First-principles data

germanium tetrafluoride (space group #217); r2SCAN+D3(BJ); theoretical electronic band gap 6.44 eV